## Ca3PbSn2Te6 (C2/m), +1% equibiaxial strain in (001), other strain components zero
HSE results
mean nearest-neighbour distance: 3.193 Å
distance from tellurium to the closest atom in its first coordination shell: 3.164 Å
maximum first-shell bond length around tellurium: 3.274 Å

## As2Li3Sc (P-3m1), at the lattice parameters of Li3YAs2
r²SCAN results
mean nearest-neighbour distance: 2.615 Å
Sc-site bond length averaged over the 6 nearest neighbours: 2.912 Å